{"formula": "orthorhombic F2 O3 Te1 Zn2", "sg": "Pnma", "case": "at T = 300 K", "xc": "r2SCAN", "lattice thermal conductivity within one 100 nm grain (a) [W/(m K)]": 1.7, "lattice thermal conductivity within one 100 nm grain (b) [W/(m K)]": 2.8, "lattice thermal conductivity within one 100 nm grain (c) [W/(m K)]": 1.8}
{"formula": "rhombohedral Co10 Ge3 O16", "sg": "R3̄m", "case": "at T = 300 K", "xc": "r²SCAN+U", "lattice thermal conductivity within one 100 nm grain (a) [W/(m K)]": 6.1, "lattice thermal conductivity within one 100 nm grain (b) [W/(m K)]": 6.1, "lattice thermal conductivity within one 100 nm grain (c) [W/(m K)]": 5.7}
{"formula": "trigonal S1 Se1 Zr1", "sg": "P3m1", "case": "at T = 600 K", "xc": "r²SCAN+rVV10", "lattice thermal conductivity within one 100 nm grain (a) [W/(m K)]": 4.1, "lattice thermal conductivity within one 100 nm grain (b) [W/(m K)]": 4.1, "lattice thermal conductivity within one 100 nm grain (c) [W/(m K)]": 0.76}
{"formula": "CdSe", "sg": "P63/m", "case": "at 300 K", "xc": "r²SCAN+rVV10", "lattice thermal conductivity within one 100 nm grain (a) [W/(m K)]": 0.50, "lattice thermal conductivity within one 100 nm grain (b) [W/(m K)]": 0.50, "lattice thermal conductivity within one 100 nm grain (c) [W/(m K)]": 1.1}
{"formula": "monoclinic Cd1 Te2 Zn1", "sg": "Cm", "case": "at T = 300 K", "xc": "r²SCAN+rVV10", "lattice thermal conductivity within one 100 nm grain (a) [W/(m K)]": 2.2, "lattice thermal conductivity within one 100 nm grain (b) [W/(m K)]": 2.7, "lattice thermal conductivity within one 100 nm grain (c) [W/(m K)]": 2.2}
{"formula": "monoclinic Al1 Au1 Te1", "sg": "C2/m", "case": "at T = 600 K", "xc": "r²SCAN+rVV10", "remark": "metallic, and in good metals electrons carry most of the heat; the lattice part leaves out scattering by electrons, so may be too high", "lattice thermal conductivity within one 100 nm grain (a) [W/(m K)]": 1.9, "lattice thermal conductivity within one 100 nm grain (b) [W/(m K)]": 2.4, "lattice thermal conductivity within one 100 nm grain (c) [W/(m K)]": 0.93}
{"formula": "CrSbO4", "sg": "Cmmm", "case": "at 300 K", "xc": "r²SCAN+U", "lattice thermal conductivity within one 100 nm grain (a) [W/(m K)]": 20, "lattice thermal conductivity within one 100 nm grain (b) [W/(m K)]": 17, "lattice thermal conductivity within one 100 nm grain (c) [W/(m K)]": 39}
{"formula": "BaMg2V2O8", "sg": "R-3", "case": "at 300 K", "xc": "r2SCAN", "lattice thermal conductivity within one 100 nm grain (a) [W/(m K)]": 3.5, "lattice thermal conductivity within one 100 nm grain (b) [W/(m K)]": 3.5, "lattice thermal conductivity within one 100 nm grain (c) [W/(m K)]": 1.4}
{"formula": "Sc3CrO6", "sg": "R-3", "case": "at 600 K", "xc": "r²SCAN+U", "lattice thermal conductivity within one 100 nm grain (a) [W/(m K)]": 6.7, "lattice thermal conductivity within one 100 nm grain (b) [W/(m K)]": 6.7, "lattice thermal conductivity within one 100 nm grain (c) [W/(m K)]": 5.8}
{"formula": "monoclinic Cr1 Mg1 O4", "sg": "C2/m", "case": "at T = 300 K", "xc": "r2SCAN", "lattice thermal conductivity within one 100 nm grain (a) [W/(m K)]": 1.6, "lattice thermal conductivity within one 100 nm grain (b) [W/(m K)]": 1.4, "lattice thermal conductivity within one 100 nm grain (c) [W/(m K)]": 1.7}
{"formula": "tetragonal Co1 Cr1 O6 Sb1", "sg": "P4₂nm", "case": "at T = 300 K", "xc": "r²SCAN+U", "lattice thermal conductivity within one 100 nm grain (a) [W/(m K)]": 12, "lattice thermal conductivity within one 100 nm grain (b) [W/(m K)]": 12, "lattice thermal conductivity within one 100 nm grain (c) [W/(m K)]": 12}
{"formula": "Lu2S3", "sg": "R-3c", "case": "at 300 K", "xc": "r2SCAN", "lattice thermal conductivity within one 100 nm grain (a) [W/(m K)]": 2.9, "lattice thermal conductivity within one 100 nm grain (b) [W/(m K)]": 2.9, "lattice thermal conductivity within one 100 nm grain (c) [W/(m K)]": 3.6}